[r²SCAN+rVV10] a-Si3N4 with 4.3 NH2/nm² and 4.3 NH/nm², reaction [C9H21NO3Si]H* + Ru(EtCp)2 → [C9H21NO3Si]Ru(EtCp)* + EtCpH (Ru(EtCp)2 = bis(ethylcyclopentadienyl)ruthenium) at a full inhibitor layer of (3-aminopropyl)triethoxysilane (bound by APTES → SiC9H22NO3* + H*; 1.7 per nm²), surface cell area 1.16 nm² (remark: a spectator ligand has slipped on or left its metal; an unconfirmed saddle; one patch of a glass that a learned potential made; the reference layer relaxed to a lower form; the slab has a lower form): Bader partial charge on the reacting N atom in the transition-state structure = -1.60 e, Bader partial charge on the reacting H atom in the transition-state structure = 0.03 e, Bader partial charge on the reacting Ru atom in the transition-state structure = 0.84 e, Bader partial charge on the reacting C atom in the transition-state structure = -0.13 e
[r²SCAN+rVV10] F-terminated amorphous HfO2 (6.7 F nm⁻²), reaction [C6H6N]H* + Ru(EtCp)2 → [C6H6N]Ru(EtCp)* + EtCpH (Ru(EtCp)2 = bis(ethylcyclopentadienyl)ruthenium) at a full inhibitor layer of aniline (bound by aniline → aniline*; 3.3 per nm²), less one molecule per cell,, surface cell area 1.19 nm² (remark: an unconfirmed saddle; one patch of a glass that a learned potential made; other bonds change too; the slab has a lower form): Bader partial charge on the reacting N atom in the transition-state structure = -1.13 e, Bader partial charge on the reacting H atom in the transition-state structure = 0.32 e, Bader partial charge on the reacting Ru atom in the transition-state structure = 0.76 e, Bader partial charge on the reacting C atom in the transition-state structure = -0.18 e